Calculated properties

## Al5P3As2 in R3m, (11-20) surface, 7.9 Å film
HSE03 results
E_vac − E_VBM: 5.93 eV

## HfSiC2 in P3m1
MACE-MPA-0+D3(BJ) (machine-learned potential) results
average volume per atom: 13.0 Å³/atom

## 2H-tungsten(IV) sulfide, neutral oxygen interstitial defect (Oᵢ), 24-atom simulation cell, +2% equibiaxial strain parallel to (0001)
HSE results
computed largest gap near EF: 1.004 eV
computed energy gap between occupied and unoccupied states: 1.004 eV
measured: undoped WS2 (P63/mmc): band gap = 1.3 eV (approximate)

## ordered Mg₀.₂₅Cd₀.₇₅O in Pm
WC results
remark: doubtful: the gap is so narrow that the bands may be inverted
harmonic mean of the directional hole effective masses: 0.243 m_0